First-principles data

Calculations on LaEuPd₄P₄ in P4/mmm with DFT (r2SCAN) yield a worst-axis resistivity scaling figure of merit ρ0 × λ of 18.6 ×10⁻¹⁶ Ω m².
With DFT (r2SCAN), we obtain for Zr₄Se₅S in C2/m a worst-axis resistivity scaling figure of merit ρ0 × λ of 281 ×10⁻¹⁶ Ω m².
Calculations on Fe5Co2 in I4/mmm with DFT (r2SCAN) yield a worst-axis resistivity scaling figure of merit ρ0 × λ of 12.3 ×10⁻¹⁶ Ω m² and a spin polarization of the current of 79 %.
Calculations on La2RhCu in P21/m with DFT (r2SCAN) yield a worst-axis resistivity scaling figure of merit ρ0 × λ of 20.3 ×10⁻¹⁶ Ω m².
With DFT (r2SCAN), we obtain for La₂Pt₃CuSn₄ in P-4m2 a worst-axis resistivity scaling figure of merit ρ0 × λ of 22.5 ×10⁻¹⁶ Ω m².
With DFT (r2SCAN), we obtain for YSe in P63/mmc a worst-axis resistivity scaling figure of merit ρ0 × λ of 48.1 ×10⁻¹⁶ Ω m².
With r2SCAN+rVV10, we obtain for Hg₂Ga₂I₇ in P1 a worst-axis resistivity scaling figure of merit ρ0 × λ of 622 ×10⁻¹⁶ Ω m².
With DFT (r2SCAN), we obtain for La₇Rh₃ in P6₃mc a worst-axis resistivity scaling figure of merit ρ0 × λ of 35.7 ×10⁻¹⁶ Ω m².
Calculations on Ag4Au3 in C2/m with DFT (r2SCAN) yield a worst-axis resistivity scaling figure of merit ρ0 × λ of 13.3 ×10⁻¹⁶ Ω m².
Calculations on Y₆As₅Se in C2/m with DFT (r2SCAN) yield a worst-axis resistivity scaling figure of merit ρ0 × λ of 36.5 ×10⁻¹⁶ Ω m².
With DFT (r2SCAN), we obtain for WPd₃Pt₄ in I4/mmm a worst-axis resistivity scaling figure of merit ρ0 × λ of 15.1 ×10⁻¹⁶ Ω m².
With DFT (r2SCAN), we obtain for SrP5 in Pnma a worst-axis resistivity scaling figure of merit ρ0 × λ of 571 ×10⁻¹⁶ Ω m².
Calculations on Ta2W3Mo2 in R-3m with DFT (r2SCAN) yield a worst-axis resistivity scaling figure of merit ρ0 × λ of 11.9 ×10⁻¹⁶ Ω m².
With r2SCAN+rVV10, we obtain for Sr₂Pd₄AuBi₃ in P-4m2 a worst-axis resistivity scaling figure of merit ρ0 × λ of 36.2 ×10⁻¹⁶ Ω m².
With DFT (r2SCAN), we obtain for HfNb₂Sb in Cmcm a worst-axis resistivity scaling figure of merit ρ0 × λ of 30.8 ×10⁻¹⁶ Ω m².
With DFT (r2SCAN), we obtain for LiCePu₂S₄ in P2/m a worst-axis resistivity scaling figure of merit ρ0 × λ of 275 ×10⁻¹⁶ Ω m².
Calculations on TiCu₃Zn₉ in C2/m with DFT (r2SCAN) yield a worst-axis resistivity scaling figure of merit ρ0 × λ of 21.0 ×10⁻¹⁶ Ω m².
Calculations on Pt₆CuGa₂ in P4₂/mnm with DFT (r2SCAN) yield a worst-axis resistivity scaling figure of merit ρ0 × λ of 13.8 ×10⁻¹⁶ Ω m².
Calculations on Ti₄N₃ in Cmmm with DFT (r2SCAN) yield a worst-axis resistivity scaling figure of merit ρ0 × λ of 14.0 ×10⁻¹⁶ Ω m².
Calculations on Zr₄TaZn₅ in P4/mmm with DFT (r2SCAN) yield a worst-axis resistivity scaling figure of merit ρ0 × λ of 52.6 ×10⁻¹⁶ Ω m².
With DFT (r2SCAN), we obtain for Zr₃Ti₂Sn₃ in P6₃/mcm a worst-axis resistivity scaling figure of merit ρ0 × λ of 36.7 ×10⁻¹⁶ Ω m².
With DFT (r2SCAN), we obtain for Ba₂RhPdIn₄ in Amm2 a worst-axis resistivity scaling figure of merit ρ0 × λ of 22.6 ×10⁻¹⁶ Ω m².
With DFT (r2SCAN), we obtain for Ba₂Mo₃As₃ in P-6m2 a worst-axis resistivity scaling figure of merit ρ0 × λ of 233 ×10⁻¹⁶ Ω m².
Calculations on NiPd6Ag2 in Fmmm with DFT (r2SCAN) yield a worst-axis resistivity scaling figure of merit ρ0 × λ of 13.3 ×10⁻¹⁶ Ω m² and a spin polarization of the current of 27 %.
With DFT (r2SCAN), we obtain for FeRhPt2 in P4/mmm a worst-axis resistivity scaling figure of merit ρ0 × λ of 8.98 ×10⁻¹⁶ Ω m² and a spin polarization of the current of 27 %.
Calculations on Sr₂Au₁₅Sb₂ in R-3m with DFT (r2SCAN) yield a worst-axis resistivity scaling figure of merit ρ0 × λ of 28.8 ×10⁻¹⁶ Ω m².
Calculations on Ti₄NiAu in P4/mmm with DFT (r2SCAN) yield a worst-axis resistivity scaling figure of merit ρ0 × λ of 17.6 ×10⁻¹⁶ Ω m².
With DFT (r2SCAN), we obtain for Hf₃Cr₂Ga₆ in Pmmn a worst-axis resistivity scaling figure of merit ρ0 × λ of 37.3 ×10⁻¹⁶ Ω m².
With DFT (r2SCAN), we obtain for Ni₃Pt in Imm2 a worst-axis resistivity scaling figure of merit ρ0 × λ of 11.2 ×10⁻¹⁶ Ω m² and a spin polarization of the current of 52 %.
With DFT (r2SCAN), we obtain for Sr₂CaPtO₆ in P2₁/c a worst-axis resistivity scaling figure of merit ρ0 × λ of 52.1 ×10⁻¹⁶ Ω m² and a spin polarization of the current of -100 %.
With DFT (r2SCAN), we obtain for MnPt6Sn in P4/mmm a worst-axis resistivity scaling figure of merit ρ0 × λ of 11.3 ×10⁻¹⁶ Ω m² and a spin polarization of the current of 16 %.
With DFT (r2SCAN), we obtain for LaRu₂B₂ in I4/mmm a worst-axis resistivity scaling figure of merit ρ0 × λ of 41.5 ×10⁻¹⁶ Ω m².